First-principles data

## InAuSc4C2 in P-6m2, #187
r2SCAN results
main component V_zz of the EFG tensor at In: -33.5 ×10²¹ V/m²
In quadrupolar asymmetry parameter η_Q: 0.00
size of the In NMR quadrupolar coupling C_Q: 625 MHz
maximum indium nuclear quadrupole resonance (NQR) frequency: 104 MHz
main component V_zz of the EFG tensor at C: 0.61 ×10²¹ V/m²
C quadrupolar asymmetry parameter η_Q: 0.00

## zinc silicate (Zn2SiO4) in Pnma, #62
HSE06 results
calculated energy band gap: 4.7 eV
measured: Zn2SiO4 (willemite, R-3): band gap = 5.4 eV

## solid ethanol (C2H6O) in Pc, #7
r2SCAN+rVV10 results
energy above hull (E_hull): 95 meV/atom
energy of cohesion: 3.99 eV/atom
density ρ: 1.12 g/cc

## GaMnBiO5 in Pbam, #55
r2SCAN+U results
Ga 4s orbital occupancy per atom: 0.5
barycentre of the filled part of the Ga 4s band referenced to the valence band edge E_v: -6.43 eV
Ga 4p orbital occupancy per atom: 0.7
barycentre of the filled part of the Ga 4p band referenced to the valence band edge E_v: -4.42 eV
O 2p orbital occupancy per atom: 5.0
barycentre of the filled part of the O 2p band referenced to the valence band edge E_v: -3.38 eV